Compound & Symmetry & Case & Functional & Remark & Result \\
\hline
stannite copper cadmium tin sulfide & I-42m & $\mathrm{Na_{Sn}}$, 1 in every 4 substituted & r²SCAN & doubtful: the moment doesn't fit the electron count, so bands are partly filled on this k-mesh & net spin moment of the cell 1.593 μB; largest spin moment on one atom 0.100 μB \\
Sc2CuGa3 & P3m1 & (11-20) surface, 10.5 Å film & PBEsol & - & work function 4.26 eV \\